DFT results

Within r²SCAN+rVV10, Mg/Hf co-substituted wurtzite AlN with cation-site fractions of 8.33% Mg and 8.33% Hf ((0001) film at +3% biaxial strain, one quasi-random Al40Mg4Hf4N48 cell) is found to have an effective coordination number of Al of 3.9, a mean bond length of Al of 1.921 Å, an effective coordination number of Mg of 4.0, a mean bond length of Mg of 2.089 Å, an effective coordination number of Hf of 4.1 and a mean bond length of Hf of 2.066 Å.